| formula | functional | remark | segregation energy (from the like site 5.7 Å deep, negative if this site is favored) [eV] |
|---|---|---|---|
| one Zn-for-Al substitution 2.9 Å deep in NiAl(100) with Al termination | BEEF-vdW on rescaled rev-vdW-DF2 geometries | the same calculation in rev-vdW-DF2 missed its lab check on pure metals | -0.10 |